Simulation summary

## Ar at the Σ9 (221)[1-10] symmetric tilt grain boundary in bcc Mo, one solute atom per 0.89 nm²
RPBE results
remark: the same calculation in r2SCAN missed its lab check
segregation energy at the most stable site, relative to a substitutional site in bulk Mo (negative = favorable segregation): -2.58 eV

## Sn segregant at the N-terminated Mo(110)/TiN(111) coincidence interface, one solute per 0.98 nm² of interface, lattice-matched at 14:13 surface cells with a 0.8° twist, mismatch strain of 0.2% and -2.7% taken up by TiN
PBEsol results
remark: not checked against measurements; an idealized interface, with no sites tried inside the TiN
segregation energy at the most stable site, relative to a substitutional site in bulk Mo (negative = favorable segregation): -0.39 eV